DFT results

rock-salt cadmium(II) telluride (space group No. 225) by r2SCAN → density of states within about 0.2 eV of the Fermi level 0.343 states/eV per atom, mean Fermi velocity 5.022 10⁵ m/s
MoSeTe (space group No. 164), biaxial ε∥ = -1.2%, (0001) plane by PBE+D3(BJ) → strain normal to the (0001) plane 0.528 %